According to r²SCAN, V3Fe2 (space group P4/mmm) (remark: doubtful) has a density of states within about 0.2 eV of the Fermi energy of 0.788 states/eV per atom and a largest on-site spin moment of 2.532 μ_B.
According to GGA-PBEsol, the (11-20) surface of CaRuGa2 (space group R-3m) (8.4 Å film) has a density of states within about 0.2 eV of the Fermi energy of 0.625 states/eV per atom.
At the GGA-PBEsol level, the (110) surface of Ir3Co4Pt (space group P4mm) (7.5 Å film) shows a density of states within about 0.2 eV of the Fermi energy of 1.473 states/eV per atom, a spin polarization around the Fermi energy of -18.49 % and a largest on-site spin moment of 1.840 μ_B.
According to r²SCAN, a (010)-oriented Y2PdCuAl4 surface (space group Amm2, orthorhombic) (4.2 Å film) has a density of states within about 0.2 eV of the Fermi energy of 0.637 states/eV per atom.